crystal & symmetry & system & theory & remark & result \\
\hline
monoclinic ZrO$_2$ & P2$_1$/c & Re-for-Zr substitution (Re$_{\mathrm{Zr}}$), net charge +3 e & r²SCAN & such values missed their lab check & initial-state O 1s core-level binding energy shift relative to the pristine crystal for an atom 1.8 Å from the defect center 2.56 eV; initial-state ΔBE(O 1s) w.r.t. perfect crystal (one atom at r = 1.9 Å from defect center, 3rd highest value of 3 site types at this r) 1.74 eV; initial-state O 1s core-level shift (ΔBE) from pristine bulk for one atom in the shell 1.9 Å from the defect center, ranked 2nd of the shell's 3 site classes by decreasing value 1.93 eV; O 1s binding energy shift from the defect-free crystal in the initial-state approximation, for one atom 1.9 Å from the defect centre (highest value of 3 site types at this distance) 2.11 eV; initial-state O 1s core-level binding energy shift relative to the pristine crystal for an atom 2.0 Å from the defect center 1.42 eV; initial-state O 1s BE shift vs. pristine bulk (one atom at 2.2 Å from the defect center, lower-valued of 2 distinct environments there) 0.79 eV \\
monoclinic HfO$_2$ & P2$_1$/c & Sr–Si defect pair (Sr$_{\mathrm{Hf}}$–Si$_{\mathrm{Hf}}$), net charge -2 e & r²SCAN & such values missed their lab check & initial-state O 1s BE shift vs. pristine bulk (one atom at 1.4 Å from the defect center, lower-valued of 2 distinct environments there) -0.37 eV; initial-state O 1s core-level binding energy shift relative to the pristine crystal for an atom 1.4 Å from the defect center (higher value of 2 inequivalent site types at that distance) -0.23 eV; initial-state O 1s core-level binding energy shift relative to the pristine crystal for an atom 2.4 Å from the defect center 0.12 eV; initial-state O 1s core-level binding energy shift relative to the pristine crystal for an atom 2.7 Å from the defect center -0.59 eV; initial-state O 1s core-level binding energy shift relative to the pristine crystal for an atom 2.8 Å from the defect center -1.14 eV; initial-state O 1s core-level binding energy shift relative to the pristine crystal for an atom 3.0 Å from the defect center 0.07 eV \\
c-In$_2$O$_3$ & - & Mg–Mg defect pair (Mg$_{\mathrm{In}}$–Mg$_{\mathrm{In}}$), defect charge 0, In site with CN = 6, host d(In–O) = 2.13–2.23 Å & r²SCAN & such values missed their lab check & initial-state O 1s core-level binding energy shift relative to the pristine crystal for an atom 1.1 Å from the defect center -0.82 eV; initial-state O 1s core-level binding energy shift relative to the pristine crystal for an atom 2.0 Å from the defect center 1.83 eV; initial-state O 1s core-level binding energy shift relative to the pristine crystal for an atom 2.6 Å from the defect center -0.50 eV; initial-state O 1s BE shift vs. pristine bulk (one atom at 2.8 Å from the defect center, lower-valued of 2 distinct environments there) -0.54 eV; initial-state O 1s core-level binding energy shift relative to the pristine crystal for an atom 2.8 Å from the defect center (higher value of 2 inequivalent site types at that distance) -0.22 eV; initial-state O 1s BE shift vs. pristine bulk (one atom at 3.0 Å from the defect center, lower-valued of 2 distinct environments there) -0.47 eV \\
HfZrO4 & Pc & Ga on Hf's site next to Sr on Hf's site, polar orthorhombic phase, Hf and Zr in alternate (001) planes, charge -3 & r²SCAN & such values missed their lab check & initial-state O 1s core-level binding energy shift relative to the pristine crystal for an atom 3.0 Å from the defect center -0.61 eV; initial-state O 1s core-level binding energy shift relative to the pristine crystal for an atom 3.4 Å from the defect center -0.81 eV; initial-state O 1s core-level binding energy shift relative to the pristine crystal for an atom 3.5 Å from the defect center -1.17 eV; initial-state O 1s core-level binding energy shift relative to the pristine crystal for an atom 3.6 Å from the defect center -0.15 eV; initial-state O 1s core-level binding energy shift relative to the pristine crystal for an atom 3.8 Å from the defect center -0.27 eV; initial-state O 1s core-level binding energy shift relative to the pristine crystal for an atom 4.0 Å from the defect center -0.58 eV \\